First-principles data

rev-vdW-DF2 gives an atomically thin sheet of moly disulfide a valence band maximum below the vacuum level of 6.11 eV.
PBE+D2 gives an atomically thin sheet of indium(II) sulfide (+0.8% in-plane uniaxial strain perpendicular to the shortest lattice vector) a valence band maximum below the vacuum level of 6.34 eV.
HSE06@PBE predicts that a sheet of BiSbTe3 (remark: doubtful) has a valence band maximum below the vacuum level of 5.29 eV.
PBE+D2 gives an atomically thin sheet of H2 Mn1 O2 (biaxial in-plane strain ε = +2%) a valence band maximum below the vacuum level of 1.90 eV.
rSCAN gives an atomically thin sheet of molybdenum(IV) selenide a valence band maximum below the vacuum level of 5.62 eV.
r²SCAN gives an atomically thin sheet of ordered Sb2S1.5Te1.5 a valence band maximum below the vacuum level of 4.98 eV.
HSE06 predicts that an atomically thin sheet of gallium monotelluride (fixed GaSe cell) has a valence band maximum below the vacuum level of 4.71 eV.
PBE+D3 predicts that an atomically thin sheet of ordered In0.5Ga0.5S (remark: doubtful) has a valence band maximum below the vacuum level of 6.50 eV.
WC gives an atomically thin sheet of ordered ZrS0.25Se1.75 (biaxial in-plane strain ε = +3%) a valence band maximum below the vacuum level of 5.93 eV.
HSE06 gives an atomically thin sheet of Bi1 Sb1 Se1 Te2 (remark: doubtful) a valence band maximum below the vacuum level of 5.61 eV.
r²SCAN gives an atomically thin sheet of Sb2 Se1 Te2 a valence band maximum below the vacuum level of 5.18 eV.
HSE06 gives a sheet of In2TeSe a valence band maximum below the vacuum level of 5.60 eV.
HSE06@PBE predicts that an atomically thin sheet of ordered W0.5Mo0.5Se0.5STe0.5 (uniaxial strain εxx = -0.8%, x ∥ shortest lattice vector) (remark: doubtful) has a valence band maximum below the vacuum level of 6.14 eV.
RPBE+U gives an atomically thin sheet of chromium(III) oxide chloride (biaxial in-plane strain ε = +2.4%) a valence band maximum below the vacuum level of 7.30 eV.
LDA predicts that an atomically thin sheet of Bi1 Sb1 Sn1 Te4 has a valence band maximum below the vacuum level of 5.30 eV.
HSE06 predicts that an atomically thin sheet of ordered GaSe0.5S0.5 (remark: doubtful) has a valence band maximum below the vacuum level of 6.49 eV.
HSE03 gives an atomically thin sheet of S2 Se2 Sn1 Zr1 (remark: doubtful) a valence band maximum below the vacuum level of 6.36 eV.
PBE0@PBE predicts that an atomically thin sheet of Ge3 O9 Sb2 (+1% in-plane uniaxial strain perpendicular to the shortest lattice vector) has a valence band maximum below the vacuum level of 7.75 eV.
PBE gives an atomically thin sheet of cadmium(II) selenide a valence band maximum below the vacuum level of 5.12 eV.
PBE gives an atomically thin sheet of Ge5 S3 Se3 Sn1 (remark: doubtful) a valence band maximum below the vacuum level of 4.48 eV.
PBEsol predicts that an atomically thin sheet of lithium aluminum iodide has a valence band maximum below the vacuum level of 5.81 eV.
LAK predicts that an atomically thin sheet of lead monotelluride has a valence band maximum below the vacuum level of 4.81 eV.
LDA predicts that an atomically thin sheet of Al6 S2 Se1 Te3 (remark: doubtful) has a valence band maximum below the vacuum level of 5.68 eV.
r²SCAN gives a sheet of Bi3SbSe6 (remark: doubtful) a valence band maximum below the vacuum level of 5.96 eV.
LDA predicts that an atomically thin sheet of Bi1 Te3 V1 (fixed BiSbTe3 cell) (remark: doubtful) has a valence band maximum below the vacuum level of 4.39 eV.
revTPSS gives an atomically thin sheet of ordered InSe0.5S0.5 (remark: doubtful) a valence band maximum below the vacuum level of 6.39 eV.
r²SCAN predicts that a sheet of InSe has a valence band maximum below the vacuum level of 5.66 eV.
BLYP predicts that an atomically thin sheet of Bi2 Se1 Te2 has a valence band maximum below the vacuum level of 5.38 eV.
HSE06@PBE gives a sheet of Bi2Ga2As3Br3 (on the lattice of Bi2In2As3Br3) (remark: doubtful) a valence band maximum below the vacuum level of 6.00 eV.
HSE06@PBE gives an atomically thin sheet of Al1 Cd1 In1 S4 (remark: doubtful) a valence band maximum below the vacuum level of 5.98 eV.
HSE06@PBE gives an atomically thin sheet of Mo1 S3 Se3 W2 (-1.2% in-plane uniaxial strain perpendicular to the shortest lattice vector) (remark: doubtful) a valence band maximum below the vacuum level of 5.46 eV.
HSE06@PBE gives an atomically thin sheet of Nb1 Re1 S4 a valence band maximum below the vacuum level of 6.01 eV.